Calculated properties

RbMnZnH$_6$ (space group P-6m2) by r²SCAN => hole effective mass in the ab plane 0.93 m0
Rb$_3$ScCr$_2$Se$_6$ (space group C2/m) by r2SCAN+rVV10 => effective mass of holes at 2° to the a-axis 0.93 m0, m*$_h$,b 0.97 m0, effective hole mass along a direction tilted 2° from the normal to the a–b plane 5.6 m0
matlockite-type calcium hydride chloride by r²SCAN => hole effective mass in the ab plane 4.0 m0, hole eff. mass (c direction) 28 m0
ScCr$_3$O$_9$ (space group Cc) by r2SCAN+U => effective mass of holes at 2° to the a-axis 7.5 m0, m*$_h$,b 16 m0, effective hole mass along a direction tilted 2° from the normal to the a–b plane 49 m0
C$_{32}$H$_{30}$Cu$_2$N$_6$O$_6$ (space group P-1) by r2SCAN+rVV10 => m*$_h$ (9° off [111]) 36 m0
ZnFeCrO$_4$ (space group Imma) by r2SCAN+U => hole eff. mass (c direction) 1.8 m0, m*$_h$,b 2.0 m0, hole eff. mass (a direction) 2.8 m0
TlMnSnBr$_5$ (space group C2/c) by r2SCAN+U+rVV10 => hole eff. mass (6° from c) 0.67 m0, m*$_h$,b 4.8 m0, m$_h$* (6° from a*) 13 m0
MoP$_2$O$_7$ (space group P2$_1$/c) by r2SCAN+U => m*$_h$,b 36 m0
RbVH2Cl8 (space group P-1) by r2SCAN+rVV10 => effective mass of holes at 12° to the a-axis 1.9 m0, hole effective mass m$_h$* at 11° from the b* axis 4.8 m0, hole eff. mass (11° from c) 9.1 m0
B$_3$AsO$_6$ (space group C2) by r²SCAN => m$_h$* (3° from a*) 2.5 m0, m*$_h$,b 3.6 m0, hole eff. mass (3° from c) 7.0 m0
Ca2PtIrO6 (space group C2/m) by r²SCAN => effective hole mass along a direction tilted 2° from the normal to the a–b plane 1.4 m0, m*$_h$,b 1.6 m0
RbBiBr$_4$ (space group C2/c) by r2SCAN+rVV10 => m*$_h$ (11° off [10−1]) 1.3 m0, m$_h$* along [101] 4.3 m0, m*$_h$,b 6.3 m0
Cs$_2$Ti(BO$_3$)$_2$ (space group R-3m) by r²SCAN => hole effective mass in the ab plane 1.1 m0
ordered GeTe$_{0.75}$Se$_{0.25}$ (space group P2/c) by r2SCAN+rVV10 => effective hole mass along a direction tilted 14° from the normal to the a–b plane 0.052 m0, effective mass of holes at 14° to the a-axis 0.074 m0, m*$_h$,b 0.32 m0
Eu$_2$SeBr$_2$ (space group P-3m1) by r2SCAN+rVV10 => hole effective mass in the ab plane 5.2 m0
K$_2$MgZrMo$_4$O$_{16}$ (space group C2/m) by r²SCAN => m*$_h$,b 2.8 m0, effective hole mass along a direction tilted 21° from the normal to the a–b plane 24 m0
C9H14EuN3O10S3 (space group P-1) by r2SCAN+rVV10 => m$_h$* (12° from b) 3.9 m0, effective mass of holes at 8° to the a-axis 24 m0
C$_{15}$H$_{12}$F$_3$N$_3$ (space group P-1) by r2SCAN+rVV10 => effective mass of holes at 3° to the a-axis 1.6 m0, m*$_h$ (5° off [01−1]) 18 m0
SrAsS$_3$ (space group P1) by r2SCAN+rVV10 => effective mass of holes at 22° to the a-axis 2.0 m0, m*$_h$ (23° off [1−11]) 4.0 m0, m*$_h$ (12° off [1−1−1]) 7.3 m0
C$_{14}$H$_{24}$AuKN$_2$O$_6$S$_2$ (space group P-1) by r2SCAN+rVV10 => m$_h$* (13° from b) 10 m0, m$_h$* (20° from a*) 23 m0
Ag$_2$InBSe$_4$ (space group I-4) by r²SCAN => hole effective mass in the ab plane 0.70 m0, hole eff. mass (c direction) 1.5 m0
potassium metasilicate (K$_2$SiO$_3$) (space group Cmce) by r²SCAN => hole eff. mass (a direction) 5.8 m0, m*$_h$,b 38 m0, hole eff. mass (c direction) 49 m0
BaP (space group P-62m) by r2SCAN+rVV10 => hole effective mass in the ab plane 2.4 m0, hole eff. mass (c direction) 1.3 m0
Li3TbBi2S6 (space group C2/m) by r²SCAN => effective mass of holes at 10° to the a-axis 0.24 m0, effective hole mass along a direction tilted 10° from the normal to the a–b plane 0.91 m0, m*$_h$,b 1.2 m0